Computed values

DD-r2SCANH gives ZnTe (zinc telluride) (F4̄3m, #216) (+1.6% axial strain along [111] at fixed cross-section) a theoretical E_g of 2.37 eV. Experiment gives unstrained ZnTe (F-43m) a band gap of 2.3 eV (300 K).

WC predicts that TaRh₂Al intermetallic (P4/mmm, #123) has a theoretical E_g of 0.00 eV.

r2SCAN-L gives ordered AgCl₀.₇₅Br₀.₂₅ (I4̄2m, #121) (uniaxial strain ∥ [001]: -0.75%) a theoretical E_g of 1.43 eV.

r2SCAN+D4 gives 3C-SiC (F-43m) (+1.5% shear strain between [110] and [001]) a theoretical E_g of 1.63 eV. As measured, unstrained SiC (β (cubic, 3C), F-43m) has a band gap of 2.3 eV.

SCAN predicts that hexagonal trisodium phosphide (P6₃/mmc, #194) has a theoretical E_g of 1.03 eV.

MGGAC gives WMo₂ intermetallic (Fd3̄m, #227) a theoretical E_g of 0.00 eV.

PBEsol+DMFT predicts that the zinc palladium arsenide ZnPd₅As (P4/mmm, #123) has a theoretical E_g of 0.00 eV.

HSE06 gives Ag₃Zn₂Al intermetallic (Cmmm, #65) a theoretical E_g of 0.00 eV.

PBEsol predicts that BaSiSe₃ (C2/m, #12) has a theoretical E_g of 2.02 eV.

r²SCAN gives Ni₂Au intermetallic (Fd3̄m, #227) a theoretical E_g of 0.00 eV.

HSE06 predicts that H-phase Ti₂AlN ((0001)-plane biaxial strain: -1%) has a theoretical E_g of 0.00 eV. When unstrained Ti2AlN (MAX phase, P63/mmc) is measured, the band gap is 0 eV (a metal, no gap).

LDA predicts that Mg₂Ga intermetallic (P6₃/mmc, #194) has a theoretical E_g of 0.00 eV.